Calculations on CaFeRuO4 (Pnma) with r2SCAN+U yield a largest atomic moment of 3.63 μB, a magnetisation of 0.00 T and a lead of parallel spins over the best other order of -21.4 meV per magnetic atom.
Calculations on tetragonal WFe3Pd4 (I4/mmm, no. 139) with DFT-r2SCAN yield a largest atomic moment of 3.32 μB, a magnetisation of 0.82 T, a size of the spin polarisation at Fermi level of 47 % and a lead of parallel spins over the best other order of 15 meV per magnetic atom.
Calculations on orthorhombic Ba2Ti2Te5 (P212121, no. 19) with DFT-r2SCAN yield a largest atomic moment of 0.83 μB and a magnetisation of 0.00 T.
With DFT-r2SCAN, we obtain for cubic Fe5CoGe2 (Pn-3m, no. 224) a largest atomic moment of 2.80 μB, a magnetisation of 1.66 T, a size of the spin polarisation at Fermi level of 41 % and a lead of parallel spins over the best other order of 71 meV per magnetic atom.
With DFT-HSE06, we obtain for ZnMnSe2 (Pmn21) a largest atomic moment of 4.39 μB, a magnetisation of 0.00 T and a lead of parallel spins over the best other order of -49 meV per magnetic atom.
With DFT-r2SCAN, we obtain for cubic CrS2 (Fd-3m, no. 227) a largest atomic moment of 2.46 μB, a magnetisation of 0.45 T, a size of the spin polarisation at Fermi level of 78 % and a lead of parallel spins over the best other order of 69 meV per magnetic atom.
With r2SCAN+U, we obtain for β-Co2As2O7 a largest atomic moment of 2.63 μB, a magnetisation of 0.00 T and a lead of parallel spins over the best other order of -10 meV per magnetic atom.
Calculations on spinel CoCr2O4 (Fd-3m) with r2SCAN+U yield a largest atomic moment of 2.48 μB, a magnetisation of 0.48 T and a lead of parallel spins over the best other order of -50 meV per magnetic atom. In experiments on it, the saturation moment per atom is 0.0257 μB (spinel, 4 K).
Calculations on trigonal Mn3Se2S (P-3m1, no. 164) with r2SCAN+rVV10 yield a largest atomic moment of 4.33 μB, a magnetisation of 0.00 T and a lead of parallel spins over the best other order of -110 meV per magnetic atom.
Calculations on Co2IrSn (P-3) with DFT-r2SCAN (remark: the magnetic order is undecided) yield a largest atomic moment of 2.00 μB, a magnetisation of 0.75 T, a size of the spin polarisation at Fermi level of 35 % and a lead of parallel spins over the best other order of 0.0 meV per magnetic atom.
Calculations on rhombohedral Cu3Co4O7 (R3m, no. 160) with DFT-HSE06 yield a largest atomic moment of 2.33 μB, a magnetisation of 0.00 T and a lead of parallel spins over the best other order of -117 meV per magnetic atom.
With DFT-r2SCAN, we obtain for tetragonal Mn4Fe5 (I4/mmm, no. 139) a largest atomic moment of 3.44 μB, a magnetisation of 0.26 T, a size of the spin polarisation at Fermi level of 9 % and a lead of parallel spins over the best other order of -120 meV per magnetic atom.
Calculations on monoclinic NaAg2Cu2Fe5Se10 (P2, no. 3) with DFT-r2SCAN yield a largest atomic moment of 3.33 μB, a magnetisation of 0.00 T and a lead of parallel spins over the best other order of -399 meV per magnetic atom.
With DFT-r2SCAN, we obtain for tetragonal VAu (P4/nmm, no. 129) a largest atomic moment of 1.73 μB, a magnetisation of 0.00 T and a size of the spin polarisation at Fermi level of 0.00 %.
Calculations on rhombohedral PbPuTe2 (R-3m, no. 166) with r2SCAN+rVV10 yield a largest atomic moment of 5.45 μB, a magnetisation of 0.52 T, a size of the spin polarisation at Fermi level of 100 % and a lead of parallel spins over the best other order of 7 meV per magnetic atom.
With r2SCAN+rVV10, we obtain for triclinic Zr3O7 (P-1, no. 2) a largest atomic moment of 0.57 μB, a magnetisation of 0.00 T and a lead of parallel spins over the best other order of -8 meV per magnetic atom.
With DFT-r2SCAN, we obtain for rhombohedral Ce2H4Se (R-3m, no. 166) (remark: the magnetic order is undecided) a largest atomic moment of 0.92 μB.
Calculations on hexagonal Cr3TaSe8 (P63/mmc, no. 194) with DFT-r2SCAN yield a largest atomic moment of 2.41 μB, a magnetisation of 0.00 T and a lead of parallel spins over the best other order of -91 meV per magnetic atom.
With r2SCAN+rVV10, we obtain for monoclinic Fe4VSe5 (P21/m, no. 11) a largest atomic moment of 3.14 μB, a magnetisation of 0.00 T and a lead of parallel spins over the best other order of -242 meV per magnetic atom.
With DFT-r2SCAN, we obtain for Hf2Zr2Mn6InGa (P-3m1) a largest atomic moment of 3.51 μB and a lead of parallel spins over the best other order of -22 meV per magnetic atom.
With r2SCAN+rVV10, we obtain for monoclinic Co2NbMoS6 (C2/m, no. 12) a largest atomic moment of 2.13 μB, a magnetisation of 0.00 T, a size of the spin polarisation at Fermi level of 0.00 % and a lead of parallel spins over the best other order of -57 meV per magnetic atom.
With r2SCAN+U+rVV10, we obtain for V2WO7 (Cm) a largest atomic moment of 0.73 μB, a magnetisation of 0.00 T and a lead of parallel spins over the best other order of -13.6 meV per magnetic atom.
With r2SCAN+U, we obtain for orthorhombic MgMnScO4 (Imma, no. 74) a largest atomic moment of 3.40 μB, a magnetisation of 0.00 T and a lead of parallel spins over the best other order of -38 meV per magnetic atom.
Calculations on BaSrCrRuO6 (P3m1) with DFT-r2SCAN yield a largest atomic moment of 2.12 μB and a magnetisation of 0.00 T.